H-covered GaN(0001), strained by −1.5% in its plane, reaction H* + H* → H2(g) (recombinative desorption) at two neighbouring top atoms (Ga-H and Ga-H), H-covered to 0.75 monolayer, 1.02 nm² periodic surface cell by r2SCAN+rVV10 (remark: this method missed its lab check on barriers) -> activation energy E<sub>a</sub> 2.59 eV, barrier for the back reaction of the adsorbed products 0.41 eV
the reaction CH3NH* → CH3* + NH* on Cu(111) by r2SCAN+rVV10//rev-vdW-DF2 (remark: the same calculation in rev-vdW-DF2 missed its lab check) -> activation energy (E<sub>a</sub>) relative to the adsorbed reactant state 1.65 eV